## amorphous MgSiO3, one H2O molecule, at one cell's lowest site, centred 2.22 Å from the nearest atom of the undisturbed glass, closest contact H to O 1.68 Å
r2SCAN on r2SCAN+rVV10 geometries results
remark: not checked against measurements; a learned potential made the glass; for the intact gas, which may also react with the glass
dissolution energy (referenced to the free gas, negative if favorable): -1.17 eV

## chlorinated m-HfO2(-111) with 2.3 terminal Cl and 6.9 bridging Cl per nm², one impact of a neutral 15 eV Ar atom, normal incidence, aimed at a point 0.1 Å from the middle of the widest gap between the top atoms, trajectory passing 0.14 Å from O 0.6 Å below the top and 1.89 Å from Hf 0.1 Å below the top, slab at 0 K
r2SCAN molecular dynamics results
remark: the total energy wasn't well conserved; one trajectory, not a mean
kinetic energy of the atoms remaining in or on the target in the last MD frame (342 fs): 5.75 eV
ΔPE at the last time step (342 fs): 5.97 eV
energy transferred to the surrounding solid, modelled by damping, over the full 342 fs trajectory: 2.00 eV

## wurtzite aluminum nitride, vacant N site neighboring Si substituting for Al, total magnetic moment 0 μB for q = 0 and 1 μB for q = -1
hybrid DFT (HSE06) results
(0/-) level relative to the valence band maximum: 4.75 eV
(0/-) level's depth below the conduction band minimum: 0.84 eV

## c-boron arsenide, interstitial Hf atom, ground-state configuration along the migration path
DFT (PBEsol) results
remark: not checked against measurements
P_min (q = 0), lowest principal value of the elastic dipole tensor P_ij (P > 0 for expansion): 12.3 eV
intermediate principal elastic dipole component, charge 0 (sign convention: positive = expansive): 12.3 eV
largest principal value of the elastic dipole tensor in charge state 0 (positive for lattice expansion): 43.5 eV

## gas-phase silylation Cu(dmap)2 + SiH2Cl2 → Cu(SiHCl2)(dmap) + Hdmap, Hdmap: 1-dimethylamino-2-propanol, dmap: 1-dimethylamino-2-propoxide
ωB97X-D3(BJ) results
transition-state entropy at 298 K and 1 bar (relative to the separated reactants, doublet path, step 2 of 2): -189.0 J/(mol K)
zero-point contribution to the transition-state enthalpy (relative to the separated reactants, doublet path, step 2 of 2): 11.0 kJ/mol

## Si0.5Ge0.5(100)-(2×1):H surface (initially one H per dimer atom) with HF added at a coverage of 4.9 nm⁻², recoil ejection of H from the surface, H atom 0.91 Å below the topmost atom, with 1 H-Ge bond to the surface, recoil along the outward surface normal, 1.22 nm² cell, 0 K
HSE06 on r2SCAN geometries results
remark: not checked against measurements
energy cost of removing a neutral hydrogen atom with all atomic positions fixed: 3.40 eV

## Ta(110) with 0.8 Br per nm² on its terrace, etch step *TaBr + *Br → TaBr2(g) (the Ta is an adatom, and takes Br from the terrace), 1.23 nm² cell
rev-vdW-DF2//r2SCAN+rVV10 results
remark: not checked against measurements; its electronic state is in doubt
activation energy: 0.55 eV
reverse reaction barrier with the products still adsorbed: 0.30 eV

## O2 on O/Rh(211) at an O precoverage of 7.5 atoms/nm², surface cell area 1.07 nm²
rev-vdW-DF2 results
remark: this method missed its lab check on clean surfaces; an adsorbed state may be short-lived; it may split as it lands
change in adsorption energy relative to the clean surface (positive = weaker binding): 0.95 eV

## bare a-InGaZnO4 surface, N atom (in C10H30N5Ta; bonded to 2 C and Ta, and to Ga of the surface; one of 2 alike) of reacted Ta(NMe2)5 (split into C8H24N4Ta (on Ga and O) and C2H6N (on Ga)), surface concentration Γ = 0.86 nm⁻²
r2SCAN ΔSCF on r2SCAN+rVV10 geometries results
remark: not checked against measurements; one small patch, and a learned potential made the glass; other products may be lower
N 1s binding energy shift with respect to N bonded to 2 C and Ta in gaseous pentakis(dimethylamido)tantalum, average of 5 such atoms: 1.35 eV
initial-state N 1s chemical shift relative to N bonded to 2 C and Ta in gaseous PDMAT, averaged over 5 such sites: 2.28 eV
screening contribution to the N 1s binding-energy shift relative to N bonded to 2 C and Ta in pentakis(dimethylamido)tantalum vapour, averaged over 5 such atoms: -0.93 eV

## HCOO/Ir(211) with 1.6 acac nm⁻² preadsorbed, 1.82 nm² cell, acac: acetylacetonate
RPBE//rev-vdW-DF2 results
remark: the same calculation in rev-vdW-DF2 missed its lab check on clean surfaces; the layer rearranges into a lower form than its reference; the search may have missed a lower arrangement of the layer; the clean surface's cell may differ in width
change in adsorption energy relative to the clean surface (positive = weaker binding): 0.09 eV

## Cd-alloyed rock-salt MgO containing 1 Cd in place of Mg per 16 formula units, stress-free, space group Im-3m
r2SCAN+rVV10 results
remark: not checked against measurements
Cd-site ECoN: 6
largest cadmium shift from the ideal position: 0.00 angstrom
largest oxygen shift from the ideal position: 0.11 angstrom

## hexagonal gallium(III) nitride, F substituting for N neighboring B substituting for Ga, charge +1, spin 1/2, about C1 symmetry, nucleus: N with 4 Ga at 1.93 to 1.95 Å, 1.95 Å from the atom with the most spin
PBEsol on HSE06 geometries results
remark: this charge is never the stable one
a_iso(¹⁴N): 31.2 MHz
¹⁴N anisotropic hyperfine constant b (A∥ = a + 2b): 2.66 MHz
¹⁴N quadrupole coupling constant e²qQ/h: -0.02 MHz
Voronoi spin population of the atom: 0.065 electrons

## Mo(HBr)NBr2_ads → MoNBr2_ads + HBr_ads on Mo2N(001) (β phase, Mo/N surface termination)
harmonic transition-state theory on optB88-vdW//rev-vdW-DF2 results
remark: the same calculation in rev-vdW-DF2 missed its lab check on barriers; the saddle has no imaginary mode on a rigid slab
log10 of the reverse reaction rate per site in s⁻¹ at unit coverages and 300 °C: 11.4

## Si(100)(2×1) with two I atoms per dimer (one on each Si), etch step (*Si)2(*SiI)SiI + H2O(g) → (*Si)2(*SiI)Si(OH) + HI(g) (H2O replacing I), 1.18 nm² surface cell
rev-vdW-DF2//r2SCAN+rVV10 results
remark: r2SCAN+rVV10 missed its lab check on barriers; a higher saddle may lie on the way; includes the strain of a crowded layer
activation energy from the adsorbed state: 0.86 eV
E(TS) − E(separated reactants): 0.70 eV
E(TS) − E(adsorbed products): 0.98 eV
effective barrier (largest energy rise from an earlier to a later state along the pathway, including desorption): 0.86 eV

## bare a-Al2O3 surface, surface Al atom (bonded to 3 O, and to Cl of the adsorbate; 0.1 Å below the adsorbate-free surface's top heavy atom) beside reacted SiH2Cl2 (split into ClH2Si (on O) and Cl (on Al)), surface concentration Γ = 0.90 nm⁻²
r2SCAN+rVV10 results
remark: one small patch, and a learned potential made the glass; other products may be lower
Al-O bond length (min): 1.71 angstrom
maximum Al–O bond length: 1.83 angstrom
Al–Cl bond length to the adsorbate: 2.12 angstrom

## amorphous Al3O3N network, reaction Al-N + NH3 → Al-NH2 + H-N of one molecule with one Al-N bond, at a representative 1.92 Å Al–N bond, with the attacked Al coordinated by 2 O and 2 N, and the leaving N by 4 Al at 100°, 101° and 113° to that bond
rev-vdW-DF2 on r2SCAN+rVV10 geometries results
remark: barely checked against measurements; a learned potential made the glass; other bonds change too; probably about 0.2 eV too low, to judge by coupled cluster on molecules; the search is unsure in glasses with a metal; includes a lasting rearrangement of the glass
barrier height ΔE‡ relative to the infinitely separated molecule and glass: 3.77 eV